First-principles data

Compound & Symmetry & Theory & Absorption of a small sphere in water (400 to 700 nm) [μm²/μm³] & Absorption of a small sphere in water (700 to 1350 nm) [μm²/μm³] \\
\hline
Zr4NiBi2 & I4/mcm & r2SCAN meta-GGA & 14 & 5.1 \\
gallium hafnium nitride GaHf$_3$N$_2$ & P6$_3$/mmc, hexagonal & r2SCAN meta-GGA & 15 & 4.2 \\
Ca-Mg-Zn compound Ca$_5$MgZn$_6$ & Immm, orthorhombic & r2SCAN meta-GGA & 29 & 4.8 \\
Nb12RuSn3 & Pmmm & r2SCAN meta-GGA & 12 & 3.2 \\
Fe6CoGe & P4/mmm & r2SCAN meta-GGA & 16 & 4.9 \\
Rb2Au2Pb & C2/c & r2SCAN meta-GGA & 24 & 6.7 \\
lanthanum scandium nickel arsenide LaScNi$_2$As$_2$ & P$\bar{3}$m1, trigonal & r2SCAN meta-GGA & 15 & 5.4 \\
Mg-Pt-Ga compound Mg$_2$Pt$_2$Ga$_3$ & C2/m, monoclinic & r2SCAN meta-GGA & 17 & 5.4 \\
BaSrPtZn & R3m & r²SCAN+rVV10 & 38 & 9.6 \\
Zr-Fe-Au compound ZrFe$_4$Au & F$\bar{4}$3m, cubic & r2SCAN meta-GGA & 15 & 3.8 \\
ordered Zr$_{0.25}$Ti$_{0.75}$As$_{0.5}$P$_{0.5}$ & P3m1, trigonal & r2SCAN meta-GGA & 14 & 5.3 \\
MgPt2Sn2 & C2/m & r2SCAN meta-GGA & 16 & 5.5 \\